Sr2ZrTiO6 in I4/m, (100) surface, 8.4 Å film by B3LYP => calculated Eg 4.8 eV
In1 S2 Se2 Ta1 in Pm, #6, sheet, 2-layer stack by PBE+D3(BJ) (remark: doubtful: the gap is so narrow that the bands may be crossed or inverted) => calculated Eg 0.1 eV
Ge1 S1 Se5 Sn2 in Cm, #8 by HSE06@PBE => calculated Eg 1.0 eV
Al1 Ga1 N6 Sc4 in Cm, #8 by PBE0 => calculated Eg 2.7 eV
antifluorite lithium selenide by PBEsol => calculated Eg 2.8 eV
TiGeSi in Fdd2, (010) surface, 8.6 Å film by WC => calculated Eg 0.0 eV
Ca3 S2 Se1 in P-6m2, #187, (11-20)-oriented surface, film 10.0 angstroms in thickness by r2SCAN+rVV10 => calculated Eg 2.4 eV
Al1 Ga1 In2 O6 in R3, #146 by HSE06 => calculated Eg 3.7 eV
Ge3 N8 Si3 in Imm2, #44 by LDA => calculated Eg 2.0 eV
rock-salt magnesium oxide, (110)-oriented surface, film 12.0 angstroms in thickness by PBEsol => calculated Eg 2.1 eV; vs experiment: bulk MgO (Fm-3m): band gap 7.6 eV
Fe4 Ni1 in I4/m, #87, (110)-oriented surface, film 9.0 angstroms in thickness by PBE => calculated Eg 0.0 eV
Al4 Ni1 O8 Pd1 in F-43m, #216 by revPBE => calculated Eg 0.0 eV